Simulation summary

PBEsol gives Ba3Fe2PbO9 (P-3m1) (remark: not the ground state) a density of states N(E) averaged over approximately EF ± 0.4 eV of 0.287 states/eV per atom, a spin polarization P close to the Fermi level of -26.69 % and a highest spin magnetic moment among all atomic sites of 2.811 μ_B.